Calculations on molecular N2 at an interstitial site in a-In-Zn-O (In:Zn atomic ratio 1:5) (charge 0, as an N2 molecule, with N bonded to no metal, and N bonded to In at 2.57 Å) with DFT-r2SCAN (remark: a learned potential made the glass) yield a N-N bond length of 1.094 Å, a highest harmonic wavenumber of the defect's atoms, with the host held of 2377 cm-1 and a mean Bader charge of that N of -0.05 e.

Calculations on molecular N2 trapped interstitially in an amorphous In/Ga/Zn oxide, In:Ga:Zn = 5:1:6 (charge 0, as an N2 molecule, with N bonded to Zn at 2.43 Å, and N bonded to no metal) with DFT-r2SCAN (remark: a learned potential made the glass) yield a N-N bond length of 1.096 Å, a highest harmonic wavenumber of the defect's atoms, with the host held of 2364 cm-1 and a mean Bader charge of that N of -0.04 e.

Calculations on molecular N2 trapped interstitially in an amorphous In/Ga/Zn oxide, In:Ga:Zn = 1:4:1 (total charge 0, nitrogen present as molecular N2, not bound to any metal atom) with DFT-r2SCAN (remark: a learned potential made the glass) yield a N-N bond length of 1.097 Å, a highest harmonic wavenumber of the defect's atoms, with the host held of 2349 cm-1 and a mean Bader charge of that N of -0.07 e.

With DFT-r2SCAN, we obtain for (N2)_i in a-InGaZnO4 (270 K/ps quench) (total charge 0, nitrogen present as molecular N2, not bound to any metal atom) (remark: a learned potential made the glass) a N-N bond length of 1.096 Å, a highest harmonic wavenumber of the defect's atoms, with the host held of 2360 cm-1 and a mean Bader charge of that N of -0.04 e.